Simulation summary

According to r²SCAN, LiTlPu2O8 [Cmmm, No. 65] has an E_form of -2.18 eV per atom.
At the r2SCAN shifted to the HSE06 gap level, YMg3P3 [P63/mmc] shows a computed absorption onset relative to the band gap of 1.01 eV, a direct absorption onset at α = 10 μm⁻¹ of 2.61 eV, a direct absorption coefficient at 589 nm of 0.00 per μm and a photovoltaic efficiency limit of a 0.5 μm film from direct optical transitions of 7.7 %.